First-principles data

Calculations on a Ga atom (bonded to 4 O at 1.79 to 1.86 Å) in low-density amorphous InGaZnO₄ (5.24 g/cm³) (pristine structure from quench run 6) with LAK on r2SCAN geometries (remark: such values missed their lab check; a learned potential made the glass) yield a ⁷¹Ga quadrupole coupling constant (C_Q) of 13.6 MHz.
With r²SCAN, we obtain for a Ga atom (bonded to 4 O; 2.62 Å from the defect) at interstitial H (charge -1; as a hydroxyl; nearest metals Ga at 2.4 Å, Ga at 2.5 Å, Ga at 2.5 Å, Ga at 2.6 Å and Ga at 2.9 Å) in amorphous Ga2O3 (remark: such values missed their lab check; a learned potential made the glass; metals trap two of the electrons, and in HSE06 such forms are almost never as stable as charge +1) a ⁷¹Ga quadrupole coupling constant (C_Q) of 21.4 MHz and a ηQ of 0.76.
With r²SCAN, we obtain for a Ga atom (bonded to 4 O at 1.78 to 1.88 Å) in amorphous indium-gallium oxide (3:1 In:Ga) (pristine structure from quench run 3) (remark: such values missed their lab check; a learned potential made the glass; the sign means little, as η is near 1) a ⁷¹Ga quadrupole coupling constant (C_Q) of 18.3 MHz and a ηQ of 0.93.
With LAK on r2SCAN geometries, we obtain for a Ga atom (bonded to 4 O at 1.82 to 1.86 Å) in amorphous In-Ga-Zn oxide (In:Ga:Zn = 1:3:2) (defect-free, quenched sample 1) (remark: such values missed their lab check; a learned potential made the glass) a ⁷¹Ga quadrupole coupling constant (C_Q) of 11.2 MHz.
Calculations on a Ga atom (bonded to 4 O; to 5 O without the defect; 2.18 Å from the defect) at an O vacancy (charge 0; the missing O was bonded to 3 Ga; nearest metals Ga at 1.5 Å, Ga at 1.6 Å, Ga at 2.2 Å, Ga at 3.4 Å and Ga at 3.7 Å) in amorphous gallium-zinc oxide (5:1 Ga:Zn) with LAK on r2SCAN geometries (remark: such values missed their lab check; a learned potential made the glass) yield a ⁷¹Ga quadrupole coupling constant (C_Q) of 22.4 MHz.
With r²SCAN, we obtain for a Ga atom (bonded to 4 O; 3.20 Å from the defect) at interstitial H (charge -1; as a hydroxyl; nearest metals Ga at 2.3 Å, Zn at 2.4 Å, Zn at 2.7 Å, Zn at 2.8 Å and In at 3.0 Å) in amorphous indium gallium zinc oxide with an atomic ratio of In:Ga:Zn = 1:3:6 (remark: such values missed their lab check; a learned potential made the glass; metals trap two of the electrons, and in HSE06 such forms are almost never as stable as charge +1) a ⁷¹Ga quadrupole coupling constant (C_Q) of 21.6 MHz and a ηQ of 0.52.
Calculations on a Ga atom (bonded to 4 O at 1.85 to 1.88 Å) in amorphous indium gallium zinc oxide with an atomic ratio of In:Ga:Zn = 2:2:1 (pristine structure from quench run 2) with LAK on r2SCAN geometries (remark: such values missed their lab check; a learned potential made the glass) yield a ⁷¹Ga quadrupole coupling constant (C_Q) of 15.4 MHz.